Simulation summary

crystal	system	functional	remark	dissociation energy at 0 K [eV]
reaction CrOF$_3$⁺(g) → CrF$_3$⁺(g) + O(g)	-	ωB97M-V//ωB97X-D3(BJ)	not checked against measurements; unsure, as CCSD(T) disagrees; the double hybrid and the other functionals disagree	3.29
gas-phase dissociation MoCp(OMe)⁻ → Mo(OMe)⁻ + Cp	-	ωB97M-V//ωB97X-D3(BJ)	not checked against measurements	3.87
gas-phase dissociation Y(tBu)Cl2⁻ → YCl2⁻ + tBu	-	ωB97M-V//ωB97X-D3(BJ)	not checked against measurements	1.97
gas-phase dissociation GeH3(OSiMe3)⁻ → GeH3 + OSiMe3⁻	-	ωB97M-V//ωB97X-D3(BJ)	not checked against measurements; the ion is at best metastable	1.00
gas-phase dissociation LaCl2(NMe2)⁺ → LaCl(NMe2) + Cl⁺	-	ωB97M-V//ωB97X-D3(BJ)	not checked against measurements	10.84
the gas-phase dissociation SbMe2(iPr)⁺ → SbMe(iPr) + CH3⁺	-	ωB97M-V//ωB97X-D3(BJ)	not checked against measurements	4.62
the gas-phase dissociation CuCl(CO)⁺ → CuCl + CO⁺	-	ωB97M-V//ωB97X-D3(BJ)	not checked against measurements	5.80
gas-phase dissociation MoCpH⁻ → MoCp⁻ + H	-	ωB97M-V//ωB97X-D3(BJ)	not checked against measurements	3.02
the gas-phase dissociation IrI(CO)2⁻ → Ir(CO)2⁻ + I	-	ωB97M-V//ωB97X-D3(BJ)	not checked against measurements	3.17
gas-phase dissociation RuCpH(CO)2⁺ → RuH(CO)2⁺ + Cp	-	ωB97M-V//ωB97X-D3(BJ)	not checked against measurements	4.13
the gas-phase dissociation GaCl2(StBu)⁻ → GaCl(StBu)⁻ + Cl	-	ωB97M-V//ωB97X-D3(BJ)	not checked against measurements	3.07
gas-phase dissociation HfF4(NMe3)⁻ → HfF4⁻ + NMe3	-	ωB97M-V//ωB97X-D3(BJ)	not checked against measurements; the ion is at best metastable; a dipole-bound anion wouldn't show in this basis	0.43
the gas-phase dissociation Hf(CH2Ph)Cl3⁻ (rearranged) → Hf(CH2Ph)Cl2⁻ (rearranged) + Cl	-	ωB97M-V//ωB97X-D3(BJ)	not checked against measurements	4.38
gas-phase dissociation ClO3F⁻ → ClO2F⁻ (much stretched) + O	-	ωB97M-V//ωB97X-D3(BJ)	not checked against measurements	2.49
gas-phase bond cleavage of the GaI cation yielding Ga + I⁺	-	ωB97M-V//ωB97X-D3(BJ)	not checked against measurements; the ion may have a lower form	4.59
formation of separated Ni(CO)$_2$⁻ and H$_2$O from the weakly bound fragment complex Ni(CO)$_2$(OH$_2$)⁻ in the gas phase	-	ωB97M-V//ωB97X-D3(BJ)	not checked against measurements; the double hybrid and the other functionals disagree	0.42
the gas-phase dissociation ScBr⁻ → Sc + Br⁻	-	ωB97M-V//ωB97X-D3(BJ)	not checked against measurements	1.71
gas-phase dissociation SiCl2(PMe3)⁺ → SiCl2⁺ + PMe3	-	ωB97M-V//ωB97X-D3(BJ)	not checked against measurements	3.49
gas-phase dissociation InMe3(NCMe)⁺ → InMe2(NCMe) + CH3⁺	NCMe: acetonitrile	ωB97M-V//ωB97X-D3(BJ)	not checked against measurements	5.36
the gas-phase dissociation InF2Br⁺ → InFBr⁺ + F	-	ωB97M-V//ωB97X-D3(BJ)	not checked against measurements	1.77
cleavage of free WSCl⁺ into WCl and S with the charge retained on the S fragment	-	ωB97M-V//ωB97X-D3(BJ)	not checked against measurements	7.55
Mo(CO)2(PH3)⁺ formation via neutral loss of CO from Mo(CO)3(PH3)⁺ in the gas phase	-	ωB97M-V//ωB97X-D3(BJ)	not checked against measurements; far from the other functionals; a ground state's spin is unsure	1.45
gas-phase dissociation SiH2=NH⁺ → SiH2⁺ + NH	parent molecule: silanimine	ωB97M-V//ωB97X-D3(BJ)	not checked against measurements	4.51
gas-phase dissociation Ti(OiPr)⁻ → Ti + OiPr⁻	-	ωB97M-V//ωB97X-D3(BJ)	not checked against measurements; a ground state's spin is unsure	2.95